Computed values

## AuK$_5$I$_4$ [C2/m, No. 12]
DFT (r2SCAN) results
frequency of the lowest Γ-point optical mode (negative values denote imaginary frequencies): 31.11 cm⁻¹

## Pb$_2$TeBr$_2$ [R$\bar{3}$m, No. 166]
rVV10 results
frequency of the lowest Γ-point optical mode (negative values denote imaginary frequencies): 40.31 cm⁻¹

## CdAlBiSe [R3m]
DFT (LDA) results
frequency of the lowest Γ-point optical mode (negative values denote imaginary frequencies): 34.83 cm⁻¹

## ordered CdS$_{0.2}$Se$_{0.6}$Te$_{0.2}$ [R3m, No. 160], uniaxial strain ∥ [11$\bar{2}$0]: +1.2%
DFT-PBEsol results
frequency of the lowest Γ-point optical mode (negative values denote imaginary frequencies): 21.49 cm⁻¹